First-principles data

Formula, Symmetry, Method, Remark, Average electronic part of the relative permittivity, Long-wavelength refractive index n∞ averaged over polarisation directions
RbSbTe2, R-3m, GGA-PBEsol, doubtful, 13.27, 3.643